Calculated properties

F-43m GaAs with [Cd_Ga] = 1.4×10²¹ cm⁻³ (6.25% of Ga sites), periodic dopants in charge state q = 0, undoped lattice parameters from r2SCAN | DFT (r2SCAN) (remark: the same calculation in HSE06 missed its lab check) | change from spin-orbit coupling in the optical effective mass (undoped host with as many holes in rigid bands) 17 %
hydrogen-doped SnO2 (space group P42/mnm) with 2.08% of the oxygen substituted (1.1×10²¹ dopant atoms/cm³), periodic dopants in charge state q = 0, undoped lattice parameters from r2SCAN | DFT (r2SCAN) (remark: the same calculation in HSE06 missed its lab check) | change from spin-orbit coupling in the optical effective mass (undoped host with as many electrons in rigid bands) 0.0 %